Calculated properties

Q: What does ωB97M-V//PBE0-D3(BJ) give for the gas-phase reaction MoHF4 → MoF3 + HF (remark: not checked against measurements; the products need a change of spin)?
A: The activation enthalpy at 298 K (one step) is 148.4 kJ/mol, the Gibbs energy of activation at 298 K and 1 bar (one step) is 146 kJ/mol, the Gibbs energy of activation at 500 K and 1 bar (one step) is 144 kJ/mol and the Gibbs energy of activation at 700 K and 1 bar (one step) is 143 kJ/mol.

Q: What does harmonic transition-state theory on optB88-vdW//rev-vdW-DF2 give for CCCC* dissociation into CCC* and C* on the Al/Co-terminated CoAl(110) surface (remark: the same calculation in rev-vdW-DF2 missed its lab check on barriers)?
A: The log10 of the forward rate constant in s⁻¹ (200 °C) is -3.5, the log10 of the forward rate constant in s⁻¹ (300 °C) is -0.6 and the log10 of the forward rate constant in s⁻¹ (400 °C) is 1.4.

Q: What does r²SCAN with HSE06 band edges give for Hf on Be's site in wurtzite BeO in P63mc (remark: an unsure finite-size correction)?
A: The zero phonon line (hole capture at charge +1) is 5.84 eV, the relaxation energy (hole capture at charge +1) is 1.13 eV, the mean phonon energy (hole capture at charge +1) is 104 meV, the lower bound on the Huang Rhys factor (hole capture at charge +1) is 10.8, the classical barrier to nonradiative capture (hole capture at charge +1) is 4.94 eV and the emission width at 300 K (hole capture at charge +1) is 0.82 eV.

Task: estimate the DFT-LDA result for polar orthorhombic (Pca21) ZrO$_{2}$ with Zn on 3.12% of the cation sites and compensating vacancies on 1.56% of the O sites (mechanically free, single Zr$_{31}$ZnO$_{63}$ SQS, monodomain, long axis as 1, polarization as 3, sign of P taken from the fluorite reference) (remark: not checked against measurements).
Answer: elastic constant C44 79 GPa, elastic constant C55 82 GPa and elastic constant C66 117 GPa

Q: What does B3LYP-D4/C-PCM with no outer waters give for [In(C$_{4}$H$_{5}$O$_{4}$)(OH)(H$_{2}$O)$_{4}$]⁺(aq) (octahedral, singlet, ligand bound by 1 carboxyl O, protonated at carboxyl O; ligand, in any protonation state: succinate)?
A: The bond length from In to the ligand's carboxyl O is 2.169 Å, the bond length from In to hydroxide is 2.102 Å, the shortest bond length from In to water is 2.221 Å and the longest bond length from In to water is 2.242 Å.

Task: estimate the optB88-vdW//rev-vdW-DF2 result for the decomposition of chemisorbed or physisorbed CH$_{3}$CHCH to surface-bound CH$_{2}$CHCH and H on Al/Ni-terminated NiAl(110) (remark: not checked against measurements).
Answer: reaction energy (each species adsorbed separately) 0.33 eV

Task: estimate the r²SCAN result for N on O's site in HfZrO4 in Pc (an ordered alloy, in its lowest form at each charge) (remark: not checked against measurements).
Answer: lowest principal value of the elastic dipole (positive if it expands the crystal) (charge -1, Fermi level at the valence band top) 0.3 eV, middle principal value of the elastic dipole (positive if it expands the crystal) (charge -1, Fermi level at the valence band top) 5.2 eV and highest principal value of the elastic dipole (positive if it expands the crystal) (charge -1, Fermi level at the valence band top) 5.9 eV

Q: What does harmonic transition-state theory on r²SCAN+rVV10//rev-vdW-DF2 give for Ru(CH$_{3}$NC(CH$_{3}$)NCH$_{2}$)* → Ru* + CH$_{3}$NC(CH$_{3}$)NCH$_{2}$* on Ru(10-15) (remark: the same calculation in rev-vdW-DF2 missed its lab check on barriers; the barrier may be too low, as DFT didn't follow the whole path)?
A: The log10 of the forward rate constant in s⁻¹ (200 °C) is 6.0, the log10 of the forward rate constant in s⁻¹ (300 °C) is 7.1, the log10 of the forward rate constant in s⁻¹ (400 °C) is 7.9 and the log10 of the backward rate constant in s⁻¹ (300 °C, per site at unit coverages) is 6.4.

Q: What does ωB97M-V//ωB97X-D3(BJ) give for gaseous ZrHCl2 (name: dichlorohydridozirconium)?
A: The Zr 4d share of the orbital emptied by vertical ionization is 70 %, the Zr 5s share of the orbital emptied by vertical ionization is 24 %, the share of the orbital emptied by vertical ionization that lies outside the free atoms' occupied shells is 5 % and the root-mean-square radius of the orbital emptied by vertical ionization is 1.5 Å.

Task: estimate the CCSD(T)//ωB97X-D3(BJ) result for the gas-phase ion-pair formation e⁻ + GaBr → Ga⁺ + Br⁻ + e⁻ (remark: not checked against measurements).
Answer: thermochemical threshold energy at 0 K 6.83 eV

Q: What does r²SCAN+SOC give for LaAuGe in P63mc (r2SCAN structure)?
A: The ballistic conductance per area (across the (0001) plane) is 0.0537 ×10¹⁵ S/m², the ballistic conductance per area (across the (10-10) plane) is 0.109 ×10¹⁵ S/m², the ballistic conductance per area (across the (11-20) plane) is 0.108 ×10¹⁵ S/m² and the ballistic conductance per area (across the (10-11) plane) is 0.103 ×10¹⁵ S/m².

Q: What does r²SCAN on HSE06 geometries give for the boron–vacancy complex ($\mathrm{B_{Al}}$–$\mathrm{V_{Al}}$) in AlN (charge 0, spin 3/2, about C1 symmetry, nucleus: Al with 4 N at 1.86 to 1.91 Å, 5.28 Å from the atom with the most spin) (remark: the sign means little, as η is near 1)?
A: The quadrupole coupling eQVzz/h of ²⁷Al is -2.79 MHz.